DFT results

[TASK on r2SCAN+rVV10 geometries] shorted capacitor of polar (Pca21) Hf0.5Zr0.5O2 (001) on Ti-ended TiN(111) and under Ta(110), 8 cation planes thick, ordered alloy, rock-salt TiN and bcc Ta strained to fit the film, abrupt single-domain model, polarization counted from cubic fluorite, polarized away from the top interface (remark: not checked against measurements; the film became distorted at an interface): through-thickness electric field in the film (positive along P, negative against it) = -4.2 MV/cm